At the r2SCAN + T-matrix and Boltzmann transport level, a vanadium-for-carbon substitution in β-silicon carbide (charge state +3, off-site V (interstitial–vacancy-like), free-carrier scattering neglected, defect concentration 1×10²⁰ cm⁻³) (remark: this method missed its lab check on dopants that give free carriers; the defect's scattering is probably a little low; may not be converged in the phonon mesh) shows a κL at 200 K of 249 W/(m K), a κL at 400 K of 142 W/(m K) and a κL at 600 K of 104 W/(m K).